Compound  Case  Method  Hirshfeld charge on the Sn atom [e]  Hirshfeld charge on each lone H on the central Sn [e]  Hirshfeld charge on the methylamido ligand [e]  Hirshfeld spin population on the Sn atom  Hirshfeld spin population on each lone H on the central Sn  Hirshfeld spin population on the methylamido ligand
gaseous SnH3(NHMe)⁺  doublet, cation of: trihydrido(methylamido)tin  ωB97X-D3(BJ)  0.64  -0.03  0.45  0.02  0  0.95